Formula & Space group & Functional & Orientationally averaged effective hole mass (harmonic average) [mₑ] \\
\hline
skippenite (Bi$_2$Se$_2$Te) & No. 166 & LDA & 0.133 \\